Relaxed structures from a DFT study of these cases:
- HfCl4 adsorbed on a full inhibitor layer of (dimethylamino)trimethylsilane (bound by SiMe3(NMe2) + H* → SiC3H9* + C2H7N; 2.8 per nm²) on wurtzite CoO(0001) with 5.7 bridging OH per nm² (a model of cobalt's native oxide)
- the reaction O-[C3H9Si]* + HfCl4 → O-HfCl3* + [C3H9Si]Cl at a full inhibitor layer of (dimethylamino)trimethylsilane (bound by SiMe3(NMe2) + H* → SiC3H9* + C2H7N; 2.8 per nm²) on wurtzite CoO(0001) with 5.7 bridging OH per nm² (a model of cobalt's native oxide)
- the reaction O-H* + HfCl4 → O-HfCl3* + HCl at a full inhibitor layer of (dimethylamino)trimethylsilane (bound by SiMe3(NMe2) + H* → SiC3H9* + C2H7N; 2.8 per nm²) on wurtzite CoO(0001) with 5.7 bridging OH per nm² (a model of cobalt's native oxide)
- the reaction HfCl4 → HfCl3* + Cl* at a full inhibitor layer of (dimethylamino)trimethylsilane (bound by SiMe3(NMe2) + H* → SiC3H9* + C2H7N; 2.8 per nm²) on wurtzite CoO(0001) with 5.7 bridging OH per nm² (a model of cobalt's native oxide)
- HfCl4 adsorbed on a full inhibitor layer of (dimethylamino)trimethylsilane (bound by SiMe3(NMe2) + H* → SiC3H9* + C2H7N; 2.8 per nm²), less one molecule per cell, on wurtzite CoO(0001) with 5.7 bridging OH per nm² (a model of cobalt's native oxide)
- the reaction HfCl4 → HfCl3* + Cl* at a full inhibitor layer of (dimethylamino)trimethylsilane (bound by SiMe3(NMe2) + H* → SiC3H9* + C2H7N; 2.8 per nm²), less one molecule per cell, on wurtzite CoO(0001) with 5.7 bridging OH per nm² (a model of cobalt's native oxide)
- the reaction O-H* + HfCl4 → O-HfCl3* + HCl at a full inhibitor layer of (dimethylamino)trimethylsilane (bound by SiMe3(NMe2) + H* → SiC3H9* + C2H7N; 2.8 per nm²), less one molecule per cell, on wurtzite CoO(0001) with 5.7 bridging OH per nm² (a model of cobalt's native oxide)
- the reaction O-[C3H9Si]* + HfCl4 → O-HfCl3* + [C3H9Si]Cl at a full inhibitor layer of (dimethylamino)trimethylsilane (bound by SiMe3(NMe2) + H* → SiC3H9* + C2H7N; 2.8 per nm²), less one molecule per cell, on wurtzite CoO(0001) with 5.7 bridging OH per nm² (a model of cobalt's native oxide)

They can include metastable forms and reference structures, such as a clean host or a free molecule. Learned potentials proposed many of the starting structures, and made any amorphous part.

A slab (C12Cl4Co48H48HfO56Si4), relaxed in r2SCAN+rVV10 with the first 40 atoms held:
173
Lattice="12.7368 0 0 -6.3684 11.0304 0 0 0 30" pbc="T T F"
H 1.754 0.906 6
H 8.122 0.905 6.001
H 0.161 3.662 6
H 6.529 3.664 6.001
H -1.429 6.42 6.001
H 4.937 6.42 6
H -3.023 9.176 6.001
H 3.343 9.177 6.001
O 1.616 0.841 6.953
O 7.983 0.842 6.953
O 4.662 0.851 7.036
O 11.029 0.853 7.035
O 0.023 3.599 6.952
O 3.07 3.609 7.035
O 6.391 3.6 6.953
O 9.437 3.61 7.036
O -1.568 6.356 6.953
O 1.477 6.366 7.035
O 4.799 6.357 6.953
O 7.845 6.368 7.035
O -3.161 9.113 6.953
O -0.115 9.124 7.035
O 3.206 9.114 6.953
O 6.253 9.125 7.036
Co -0.131 1.685 7.573
Co 6.237 1.686 7.574
Co -1.722 4.443 7.574
Co 4.645 4.444 7.575
Co -3.314 7.199 7.574
Co 3.053 7.201 7.575
Co -4.906 9.958 7.574
Co 1.461 9.959 7.574
Co 3.227 1.888 7.74
Co 9.595 1.89 7.74
Co 1.635 4.645 7.739
Co 8.002 4.647 7.74
Co 0.044 7.403 7.741
Co 6.411 7.405 7.74
Co -1.549 10.16 7.74
Co 4.818 10.162 7.739
O -0.028 1.851 9.503
O 6.294 1.885 9.532
O -1.642 4.58 9.515
O 4.749 4.566 9.536
O -3.266 7.326 9.517
O 3.138 7.33 9.529
O -4.821 10.148 9.503
O 1.513 10.136 9.531
O 9.541 1.814 9.704
O 3.194 1.888 9.674
O 1.654 4.621 9.7
O 7.958 4.604 9.737
O 0.033 7.358 9.703
O 6.35 7.375 9.697
O -1.564 10.073 9.673
O 4.762 10.123 9.677
Co -0.001 3.701 10.104
Co -1.633 6.443 10.11
Co -3.236 9.191 10.098
Co 3.114 9.187 10.118
Co 7.854 0.939 10.18
Co 1.575 0.956 10.172
Co 4.724 6.393 10.185
Co 4.745 0.903 10.302
Co 11.18 0.934 10.327
Co 6.298 3.683 10.292
Co 9.566 3.661 10.336
Co 6.372 9.24 10.328
Co 1.605 6.441 10.433
Co 7.925 6.472 10.388
Co 0.004 9.189 10.427
Co 3.218 3.692 10.466
O -0.009 3.659 12.022
O -1.699 6.379 12.021
O -3.281 9.113 12.005
O 3.107 9.157 12.039
O 1.617 0.964 12.083
O 7.78 1.013 12.144
O 4.768 6.301 12.114
O 4.668 0.752 12.216
O 11.243 0.93 12.295
O 6.369 3.691 12.277
O 6.376 9.303 12.283
O 9.583 3.571 12.374
O 3.239 3.663 12.403
O 1.583 6.413 12.423
O 7.845 6.489 12.424
O 0.018 9.161 12.399
Co -1.508 4.607 12.713
Co 7.981 4.596 12.683
Co -3.183 7.373 12.748
Co 3.248 7.36 12.72
Co -4.712 10.196 12.709
Co 1.613 10.174 12.716
Co 9.503 1.665 12.8
Co 6.154 1.812 12.808
Co 0.099 1.905 12.777
Co 6.167 7.433 12.867
Co 1.531 4.509 13.024
Co -1.77 9.997 13.027
Co 4.655 10.102 12.984
Co 4.794 4.607 13.148
Co -0.157 7.249 13.057
Co 3.138 1.731 13.229
O 4.658 8.266 13.997
O 3.018 11.026 14.036
O 1.417 2.719 14.095
O -1.818 8.154 14.052
O -0.388 5.436 14.198
O -3.446 10.793 14.199
Cl 5.072 2.128 14.81
H 9.41 4.28 14.782
H -3.382 6.062 14.781
O 5.075 5.288 14.941
H 4.667 8.134 14.949
H 1.247 2.726 15.041
H -1.893 8.162 15.011
H 1.799 5.894 15.136
H -4.291 7.967 15.144
H 2.579 7.477 15.185
H 6.942 8.888 15.206
C 9.704 5.18 15.333
H 1.013 9.214 15.422
H 0.181 10.784 15.456
Si -1.175 5.275 15.642
Si 9.008 0.032 15.65
C 2.473 6.529 15.719
C -4.821 8.753 15.69
Si -3.884 10.38 15.74
H 0.466 0.805 15.811
H 8.044 2.323 15.773
H 9.817 2.36 15.828
H -0.726 2.833 15.845
H 6.221 4.571 15.945
C 1.003 10.205 15.889
C 8.931 1.818 16.163
Si 4.082 5.673 16.183
H 9.15 5.163 16.275
H 4.957 10.369 16.285
H 2.841 3.58 16.397
H -0.295 7.521 16.356
C 1.31 0.601 16.476
C -0.609 3.711 16.486
H -1.647 9.558 16.556
H 1.814 1.543 16.706
O 6.767 4.259 16.729
H 1.953 6.747 16.658
H 7.724 8.376 16.699
H 3.763 9.125 16.69
C 3.945 10.2 16.662
H 0.444 3.792 16.773
C -0.882 6.72 16.809
H 5.35 7.74 16.787
C -2.416 10.26 16.877
H 4.434 0.205 16.968
H 0.777 10.07 16.95
C 3.47 4.149 17.089
H -1.829 7.144 17.158
H 8.931 1.875 17.256
C 4.988 6.858 17.319
H 0.899 0.222 17.416
H -1.18 3.53 17.4
H 4.252 3.464 17.418
H -0.34 6.394 17.7
H 3.919 10.55 17.698
H 5.867 6.399 17.765
H -2.742 9.955 17.876
H 2.866 4.419 17.96
H 4.349 7.205 18.134
Hf 7.083 3.601 18.442
Cl 6.509 1.348 18.696
Cl 9.285 4.121 19.056
Cl 5.754 4.71 19.992

A slab (C12Cl4Co48H48HfO56Si4), relaxed in r2SCAN+rVV10 with the first 40 atoms held:
173
Lattice="12.7368 0 0 -6.3684 11.0304 0 0 0 30" pbc="T T F"
H 1.754 0.906 6
H 8.122 0.905 6.001
H 0.161 3.662 6
H 6.529 3.664 6.001
H -1.429 6.42 6.001
H 4.937 6.42 6
H -3.023 9.176 6.001
H 3.343 9.177 6.001
O 1.616 0.841 6.953
O 7.983 0.842 6.953
O 4.662 0.851 7.036
O 11.029 0.853 7.035
O 0.023 3.599 6.952
O 3.07 3.609 7.035
O 6.391 3.6 6.953
O 9.437 3.61 7.036
O -1.568 6.356 6.953
O 1.477 6.366 7.035
O 4.799 6.357 6.953
O 7.845 6.368 7.035
O -3.161 9.113 6.953
O -0.115 9.124 7.035
O 3.206 9.114 6.953
O 6.253 9.125 7.036
Co -0.131 1.685 7.573
Co 6.237 1.686 7.574
Co -1.722 4.443 7.574
Co 4.645 4.444 7.575
Co -3.314 7.199 7.574
Co 3.053 7.201 7.575
Co -4.906 9.958 7.574
Co 1.461 9.959 7.574
Co 3.227 1.888 7.74
Co 9.595 1.89 7.74
Co 1.635 4.645 7.739
Co 8.002 4.647 7.74
Co 0.044 7.403 7.741
Co 6.411 7.405 7.74
Co -1.549 10.16 7.74
Co 4.818 10.162 7.739
O -0.031 1.847 9.498
O 6.31 1.86 9.531
O -1.645 4.581 9.516
O 4.757 4.554 9.541
O -3.266 7.349 9.521
O 3.143 7.34 9.537
O -4.813 10.106 9.506
O 1.529 10.116 9.519
O 9.575 1.825 9.692
O 3.166 1.895 9.67
O 1.634 4.636 9.695
O 7.959 4.6 9.749
O 0.016 7.363 9.696
O 6.35 7.363 9.703
O -1.564 10.112 9.679
O 4.767 10.098 9.688
Co 1.561 0.922 10.131
Co 7.899 0.921 10.142
Co -0.008 3.695 10.104
Co -1.644 6.447 10.109
Co 4.719 6.388 10.183
Co -3.209 9.205 10.151
Co 3.11 9.191 10.175
Co 4.73 0.935 10.32
Co 11.186 0.914 10.325
Co 6.307 3.655 10.283
Co 9.573 3.657 10.349
Co 3.195 3.707 10.437
Co 1.594 6.458 10.422
Co 7.937 6.473 10.386
Co 0.004 9.204 10.413
Co 6.38 9.224 10.352
O 1.565 0.857 12.039
O -0.01 3.619 12.02
O -1.72 6.356 12.021
O 7.906 0.956 12.073
O 4.763 6.266 12.123
O -3.184 9.164 12.062
O 3.055 9.174 12.102
O 4.618 0.929 12.238
O 11.255 0.877 12.287
O 6.39 3.617 12.283
O 6.4 9.264 12.319
O 9.574 3.55 12.387
O 3.17 3.693 12.383
O 1.564 6.438 12.401
O 7.878 6.493 12.429
O 0.002 9.162 12.358
Co -1.52 4.579 12.695
Co 7.981 4.593 12.668
Co 3.235 7.359 12.703
Co 9.542 1.629 12.832
Co 6.286 1.742 12.761
Co 0.095 1.854 12.754
Co -3.151 7.407 12.776
Co 6.181 7.398 12.849
Co -4.674 10.149 12.787
Co 1.558 10.167 12.933
Co 3.045 1.785 13.044
Co -0.174 7.275 13.006
Co 4.655 10.05 12.985
Co 1.442 4.538 13.07
Co 4.796 4.533 13.051
Co -1.693 10.078 13.148
O 4.651 8.157 14.015
O 1.427 2.639 14.073
O -0.334 5.379 14.142
O -1.772 8.132 14.093
O 3.098 11.028 14.12
O -3.398 10.862 14.237
Cl 6.286 0.368 14.633
H -3.287 6.009 14.79
H 2.543 6.404 14.782
H 9.464 4.234 14.921
O 5.232 4.605 14.932
H 1.327 2.509 15.02
H 4.632 8.038 14.97
H -1.824 8.064 15.05
H 2.081 4.732 15.205
H 7.169 8.976 15.23
H 12.012 0.118 15.449
C -2.929 5.163 15.391
H -4.114 8.027 15.542
Si -1.058 5.207 15.617
C 2.587 5.638 15.563
H -0.74 2.749 15.714
H 2.357 8.59 15.782
Si -3.646 10.463 15.825
Si 3.201 10.923 15.771
C -4.686 8.899 15.874
H 6.478 4.193 15.957
H 9.611 2.327 16.248
Si 4.3 5.182 16.15
C 5.004 10.696 16.216
H 0.886 1.076 16.343
H 7.957 1.677 16.324
H 5.909 7.073 16.277
H -0.005 7.375 16.308
H 5.304 9.652 16.312
C -0.549 3.587 16.392
H 9.301 5.23 16.356
H 1.995 6.009 16.405
H -1.36 9.499 16.398
C 2.21 9.474 16.41
H 1.143 9.699 16.434
C 9.001 1.479 16.566
C 1.875 0.832 16.722
H 2.51 1.72 16.669
H 0.512 3.585 16.656
O 7.016 4.073 16.795
C -0.641 6.622 16.78
C -2.107 10.155 16.844
C 5.09 6.713 16.906
H 7.697 8.69 16.888
H 4.364 7.522 17.041
H 4.77 0.062 17.077
H -1.542 7.121 17.147
H 11.61 0.157 17.163
H 4.445 2.902 17.155
H -1.109 3.404 17.31
H 2.519 9.213 17.426
C 4.005 3.857 17.455
H 9.12 1.367 17.648
H 2.936 3.689 17.611
H -0.11 6.259 17.663
H 1.761 0.592 17.783
H -2.419 9.709 17.795
H 5.518 6.512 17.889
H 4.413 4.129 18.43
Hf 7.402 3.578 18.553
Cl 9.666 3.929 19.051
Cl 6.567 1.478 19.152
Cl 6.414 5.099 20.018

A slab (C12Cl3Co48H47HfO56Si4), relaxed in r2SCAN+rVV10 with the first 40 atoms held:
171
Lattice="12.7368 0 0 -6.3684 11.0304 0 0 0 30" pbc="T T F"
H 1.754 0.906 6
H 8.122 0.905 6.001
H 0.161 3.662 6
H 6.529 3.664 6.001
H -1.429 6.42 6.001
H 4.937 6.42 6
H -3.023 9.176 6.001
H 3.343 9.177 6.001
O 1.616 0.841 6.953
O 7.983 0.842 6.953
O 4.662 0.851 7.036
O 11.029 0.853 7.035
O 0.023 3.599 6.952
O 3.07 3.609 7.035
O 6.391 3.6 6.953
O 9.437 3.61 7.036
O -1.568 6.356 6.953
O 1.477 6.366 7.035
O 4.799 6.357 6.953
O 7.845 6.368 7.035
O -3.161 9.113 6.953
O -0.115 9.124 7.035
O 3.206 9.114 6.953
O 6.253 9.125 7.036
Co -0.131 1.685 7.573
Co 6.237 1.686 7.574
Co -1.722 4.443 7.574
Co 4.645 4.444 7.575
Co -3.314 7.199 7.574
Co 3.053 7.201 7.575
Co -4.906 9.958 7.574
Co 1.461 9.959 7.574
Co 3.227 1.888 7.74
Co 9.595 1.89 7.74
Co 1.635 4.645 7.739
Co 8.002 4.647 7.74
Co 0.044 7.403 7.741
Co 6.411 7.405 7.74
Co -1.549 10.16 7.74
Co 4.818 10.162 7.739
O 6.315 1.837 9.512
O -0.058 1.863 9.534
O -1.607 4.583 9.536
O 4.703 4.613 9.515
O -3.207 7.297 9.523
O 3.109 7.35 9.522
O -4.815 10.072 9.509
O 1.522 10.085 9.52
O 9.584 1.807 9.677
O 3.207 1.903 9.696
O 1.567 4.613 9.715
O 7.95 4.592 9.67
O 0.022 7.388 9.726
O 6.377 7.384 9.686
O 4.801 10.118 9.701
O -1.586 10.153 9.701
Co 1.558 0.914 10.04
Co 7.918 0.909 10.113
Co 6.3 3.686 10.134
Co 4.726 6.46 10.133
Co -3.21 9.155 10.105
Co 3.141 9.198 10.147
Co -1.602 6.414 10.19
Co -0.042 3.671 10.276
Co 9.544 3.664 10.305
Co 7.942 6.429 10.346
Co 11.159 0.919 10.412
Co 4.778 0.965 10.38
Co 3.172 3.744 10.406
Co 1.598 6.444 10.426
Co -0.015 9.232 10.421
Co 6.376 9.208 10.42
O 1.654 0.755 11.945
O 7.915 0.867 12.023
O 6.269 3.614 12.046
O 4.738 6.415 12.049
O -3.111 8.994 12.029
O 3.113 9.152 12.067
O 9.489 3.612 12.23
O -1.512 6.361 12.151
O 0.003 3.62 12.255
O 7.906 6.371 12.295
O 11.2 0.91 12.383
O 4.747 0.989 12.382
O 3.159 3.782 12.404
O 1.621 6.39 12.418
O 6.4 9.189 12.385
O -0.082 9.304 12.43
Co -3.145 7.193 12.67
Co -4.638 10.015 12.696
Co 0.177 1.733 12.757
Co 3.062 1.874 12.796
Co 6.434 1.853 12.763
Co -1.631 4.518 12.762
Co 4.846 4.669 12.792
Co 3.239 7.38 12.792
Co 1.644 10.162 12.806
Co -0.002 7.393 12.92
Co -1.788 10.146 12.921
Co 9.448 1.756 13.007
Co 7.819 4.495 13.011
Co 6.247 7.284 13.053
Co 4.637 10.066 13.07
Co 1.49 4.546 13.173
O 7.807 2.643 14.027
O 4.612 8.212 14.057
O 1.623 1.999 14.236
O 6.232 5.416 14.165
O -3.355 10.477 14.244
O 2.986 10.967 14.191
H -4.308 7.476 14.435
H 1.851 1.112 14.567
H -2.465 7.578 14.578
O -0.133 7.127 14.777
H 11.35 2.152 15.005
H 7.79 2.62 14.988
Cl -2.194 4.66 14.98
H 4.505 8.175 15.013
O 0.911 4.322 15.133
C -3.445 7.763 15.06
H -0.319 0.758 15.167
H 5.541 2.609 15.167
H 0.06 10.88 15.338
H 4.038 3.513 15.389
H 0.65 9.202 15.424
H 6.646 9.517 15.44
Si -3.597 9.55 15.595
C -0.644 1.679 15.652
C 5.056 3.383 15.772
Si 5.979 5.012 15.758
C 0.769 10.207 15.84
Si 2.507 10.868 15.783
H -3.448 7.063 15.895
Si 0.729 2.913 16.059
Hf -0.104 5.868 16.13
H 3.987 6.459 16.087
H 9.431 2.287 16.242
C -5.349 9.704 16.225
H 8.355 4.323 16.321
H 2.956 1.719 16.391
H 11.566 1.4 16.567
C 4.947 6.31 16.583
H 5.485 7.261 16.624
H 3.4 8.686 16.553
H 4.684 9.926 16.573
C 8.823 1.495 16.679
H -5.567 10.669 16.682
H 7.792 1.855 16.768
H 4.964 2.99 16.788
C 7.538 4.883 16.769
C 3.625 9.735 16.753
H -1.539 9.311 16.926
H 0.452 10.151 16.886
H -2.058 11.001 16.882
C 2.201 2.224 16.988
H 7.931 5.873 17.014
H 7.243 8.943 16.999
C -2.404 9.97 16.953
Cl 1.725 6.675 17.437
H 2.686 3.033 17.54
C -0.154 3.651 17.629
H -1.213 3.918 17.558
H 4.715 6.033 17.615
H 9.177 1.364 17.706
H 1.828 1.519 17.737
H 7.292 4.403 17.721
Cl -1.748 6.597 17.766
H 3.444 9.873 17.823
H -2.879 9.835 17.927
H 0.359 4.42 18.219
H -0.148 2.775 18.284

A slab (C12Co48H48O56Si4), relaxed in r2SCAN+rVV10 with the first 40 atoms held:
168
Lattice="12.7368 0 0 -6.3684 11.0304 0 0 0 25" pbc="T T F"
H 1.754 0.906 6.001
H 8.122 0.905 6.001
H 0.161 3.662 6
H 6.529 3.664 6.001
H -1.429 6.42 6.001
H 4.937 6.42 6.001
H -3.023 9.176 6.001
H 3.343 9.177 6.001
O 1.616 0.841 6.953
O 7.983 0.842 6.953
O 4.662 0.851 7.036
O 11.029 0.853 7.035
O 0.023 3.599 6.952
O 3.07 3.609 7.035
O 6.391 3.6 6.953
O 9.437 3.61 7.036
O -1.568 6.356 6.953
O 1.477 6.366 7.035
O 4.799 6.357 6.953
O 7.845 6.368 7.035
O -3.161 9.113 6.953
O -0.115 9.124 7.035
O 3.206 9.114 6.953
O 6.253 9.125 7.036
Co -0.131 1.685 7.573
Co 6.237 1.686 7.574
Co -1.722 4.443 7.574
Co 4.645 4.444 7.574
Co -3.314 7.199 7.574
Co 3.053 7.201 7.574
Co -4.906 9.958 7.574
Co 1.461 9.959 7.574
Co 3.227 1.888 7.74
Co 9.595 1.89 7.74
Co 1.635 4.645 7.739
Co 8.002 4.647 7.74
Co 0.044 7.403 7.741
Co 6.411 7.405 7.739
Co -1.549 10.16 7.74
Co 4.818 10.162 7.739
O -0.073 1.794 9.519
O 6.33 1.838 9.511
O -1.667 4.642 9.538
O 4.699 4.631 9.531
O -3.245 7.328 9.521
O 3.13 7.376 9.507
O -4.782 10.099 9.506
O 1.525 10.079 9.537
O 3.21 1.86 9.691
O 9.59 1.869 9.71
O 1.587 4.528 9.663
O 7.979 4.582 9.693
O 6.322 7.346 9.69
O -0.026 7.397 9.698
O -1.571 10.132 9.712
O 4.782 10.132 9.696
Co 1.56 0.922 10.117
Co 7.939 0.912 10.116
Co -0.082 3.651 10.106
Co 6.3 3.692 10.112
Co -3.206 9.175 10.15
Co 1.575 6.406 10.234
Co -1.642 6.463 10.223
Co 4.675 6.454 10.242
Co 3.144 9.2 10.194
Co 7.906 6.426 10.317
Co 6.381 9.206 10.333
Co 11.142 0.919 10.445
Co 4.791 0.952 10.376
Co 3.186 3.689 10.409
Co 9.557 3.698 10.439
Co -0.004 9.212 10.461
O 1.583 0.85 12.034
O 7.927 0.865 12.034
O -0.132 3.558 12.02
O 6.291 3.635 12.029
O 1.58 6.219 12.131
O -3.117 8.987 12.101
O 3.192 9.156 12.121
O 4.627 6.483 12.189
O -1.53 6.554 12.214
O 7.805 6.382 12.332
O 6.477 9.207 12.258
O 11.115 0.875 12.44
O 4.761 0.959 12.363
O 3.223 3.653 12.379
O 9.57 3.721 12.421
Co -3.265 7.135 12.481
O -0.062 9.221 12.47
Co 0.037 1.796 12.744
Co 6.422 1.856 12.714
Co -4.635 10.088 12.66
Co -1.517 4.671 12.758
Co 4.817 4.659 12.767
Co 3.018 7.358 12.84
Co 1.661 10.139 12.808
Co 1.45 4.451 12.942
Co -1.734 10.121 12.907
Co 3.064 1.77 13.039
Co 7.777 4.517 13.042
Co 9.426 1.762 13.066
Co 0.133 7.267 13.071
Co 6.175 7.361 13.071
Co 4.732 10.002 13.053
O 1.419 2.603 14.038
O 7.766 2.635 14.052
O -0.094 5.322 14.103
O -3.333 10.794 14.144
O 6.157 5.327 14.191
O 1.691 7.673 14.276
O 5.148 8.537 14.307
O 2.872 10.943 14.262
H 1.754 8.451 14.835
H 1.294 2.586 14.989
H 7.656 2.57 15.004
H -3.707 7.94 14.977
H 4.536 8.216 14.974
H 0.158 0.333 15.24
H 7.327 8.389 15.219
H 6.417 0.499 15.442
H 5.47 2.515 15.384
H 0.175 9.781 15.448
H 3.993 3.464 15.503
H 10.484 3.789 15.545
C -4.391 8.531 15.596
Si -3.933 10.347 15.619
Si -0.278 5.24 15.734
H -0.819 2.804 15.783
Si 5.941 4.961 15.777
Si 2.42 10.855 15.836
C 4.998 3.341 15.924
H -2.185 6.808 15.896
C 0.555 10.689 15.929
C 0.864 0.243 16.073
C -1.31 3.729 16.098
H 8.348 4.318 16.065
H 4.001 6.447 16.055
H -0.652 7.668 16.099
H 1.997 4.321 16.248
C -1.192 6.749 16.347
H 2.913 8.413 16.416
H 1.061 1.24 16.478
H 8.993 2.267 16.514
H 1.914 6.066 16.457
C 7.603 4.874 16.638
C 1.365 5.136 16.611
C 4.919 6.269 16.623
H -4.353 8.123 16.611
H 5.466 7.21 16.703
H 4.275 9.489 16.742
H 7.999 5.885 16.764
C 3.184 9.412 16.761
H 4.117 0.605 16.925
C 9.306 1.288 16.874
H -6.013 10.709 16.862
H 10.394 1.317 16.969
H 4.879 3.038 16.969
H -1.9 9.905 16.966
C -2.703 10.643 16.988
H 0.222 10.667 16.97
H -1.56 3.631 17.157
H -1.327 6.724 17.432
H 7.535 4.419 17.629
H 4.619 5.964 17.629
H 1.228 4.996 17.688
H 2.874 9.474 17.809
H 8.894 1.163 17.88
H -3.204 10.56 17.956

A slab (C12Co48H48O56Si4), relaxed in r2SCAN+rVV10 with the first 40 atoms held:
168
Lattice="12.7368 0 0 -6.3684 11.0304 0 0 0 25" pbc="T T F"
H 1.754 0.906 6.001
H 8.122 0.905 6.001
H 0.161 3.662 6
H 6.529 3.664 6.001
H -1.429 6.42 6.001
H 4.937 6.42 6.001
H -3.023 9.176 6.001
H 3.343 9.177 6.001
O 1.616 0.841 6.953
O 7.983 0.842 6.953
O 4.662 0.851 7.036
O 11.029 0.853 7.035
O 0.023 3.599 6.952
O 3.07 3.609 7.035
O 6.391 3.6 6.953
O 9.437 3.61 7.036
O -1.568 6.356 6.953
O 1.477 6.366 7.035
O 4.799 6.357 6.953
O 7.845 6.368 7.035
O -3.161 9.113 6.953
O -0.115 9.124 7.035
O 3.206 9.114 6.953
O 6.253 9.125 7.036
Co -0.131 1.685 7.573
Co 6.237 1.686 7.574
Co -1.722 4.443 7.574
Co 4.645 4.444 7.574
Co -3.314 7.199 7.574
Co 3.053 7.201 7.574
Co -4.906 9.958 7.574
Co 1.461 9.959 7.574
Co 3.227 1.888 7.74
Co 9.595 1.89 7.74
Co 1.635 4.645 7.739
Co 8.002 4.647 7.74
Co 0.044 7.403 7.741
Co 6.411 7.405 7.739
Co -1.549 10.16 7.74
Co 4.818 10.162 7.739
O -0.043 1.833 9.516
O 6.315 1.823 9.519
O -1.636 4.585 9.512
O 4.727 4.592 9.516
O -3.235 7.337 9.518
O 3.14 7.351 9.516
O -4.824 10.104 9.515
O 1.545 10.103 9.513
O 3.221 1.865 9.702
O 9.584 1.866 9.704
O 1.621 4.621 9.7
O 7.989 4.621 9.701
O 0.03 7.385 9.705
O 6.406 7.379 9.701
O -1.563 10.14 9.702
O 4.805 10.134 9.701
Co 1.569 0.924 10.118
Co 7.932 0.919 10.116
Co -0.029 3.683 10.132
Co 6.338 3.678 10.114
Co -1.619 6.432 10.114
Co 4.751 6.443 10.118
Co -3.212 9.192 10.113
Co 3.153 9.2 10.13
Co 4.786 0.939 10.422
Co 11.163 0.94 10.399
Co 3.195 3.701 10.409
Co 9.569 3.707 10.409
Co 1.609 6.458 10.399
Co 7.971 6.452 10.418
Co 0.014 9.225 10.412
Co 6.38 9.213 10.41
O 7.928 0.835 12.039
O 1.578 0.857 12.04
O 6.329 3.588 12.034
O -1.62 6.341 12.036
O 4.756 6.381 12.04
O -3.218 9.096 12.032
O 3.137 9.127 12.049
O -0.04 3.605 12.051
O 4.753 0.895 12.413
O 11.152 0.905 12.385
O 3.19 3.678 12.384
O 9.567 3.693 12.384
O 1.596 6.425 12.382
O 7.939 6.404 12.408
O 0.008 9.212 12.389
O 6.378 9.187 12.384
Co 0.064 1.828 12.746
Co 6.415 1.807 12.731
Co 4.84 4.602 12.718
Co -3.136 7.314 12.728
Co 3.242 7.351 12.746
Co -4.708 10.107 12.721
Co -1.518 4.592 12.809
Co 1.661 10.114 12.809
Co 3.053 1.764 13.045
Co 9.431 1.779 12.951
Co 1.463 4.529 13.028
Co 7.809 4.516 13.037
Co -0.125 7.293 12.95
Co 6.237 7.277 13.047
Co -1.747 10.03 13.041
Co 4.645 10.042 13.026
O 7.787 2.623 14.045
O -1.773 8.117 14.045
O 1.429 2.63 14.068
O 4.607 8.16 14.065
O -0.153 5.329 14.18
O 6.142 5.321 14.192
O -3.404 10.81 14.195
O 3.023 10.853 14.181
H 7.691 2.55 14.998
H 1.309 2.589 15.019
H -1.878 8.025 14.995
H 4.483 8.133 15.017
H 5.379 2.442 15.22
H -4.176 7.93 15.24
H 3.875 3.365 15.284
H 7.067 8.869 15.286
H 11.425 1.721 15.371
H 1.852 7.269 15.423
H 9.973 2.704 15.507
H 0.374 8.217 15.514
H 7.033 0.666 15.711
Si 5.795 4.877 15.733
H -2.543 6.038 15.66
Si -3.742 10.366 15.738
Si 9.486 0.231 15.765
C 4.859 3.244 15.755
Si -0.076 5.74 15.765
C -4.692 8.74 15.766
C 10.48 1.824 15.917
C 0.888 7.349 15.938
H 0.611 0.764 16.038
H 3.766 6.287 16.032
H 8.12 4.101 16.329
H -1.425 9.558 16.332
H 1.867 4.315 16.419
H 5.053 9.825 16.422
C 7.763 0.417 16.487
C -1.812 5.912 16.465
C 1.535 0.59 16.598
C 4.69 6.12 16.592
H 2.049 1.546 16.731
H 0.327 3.487 16.739
H 5.195 7.08 16.729
H 3.507 9.005 16.736
H 4.674 0.191 16.815
H 4.689 2.903 16.782
C 0.84 4.453 16.77
C 7.358 4.756 16.758
H 7.863 8.407 16.793
C 4.025 9.967 16.768
C -2.17 10.238 16.751
H 7.814 5.744 16.857
H 1.064 10.508 16.936
H 10.728 2.04 16.961
H -2.102 5.014 17.017
H 1.094 7.571 16.99
H -1.914 6.76 17.149
H 7.709 1.187 17.263
H 1.25 0.234 17.592
H 4.409 5.757 17.585
H 7.135 4.394 17.766
H 0.893 4.756 17.82
H -2.385 9.91 17.772
H 4.076 10.269 17.819
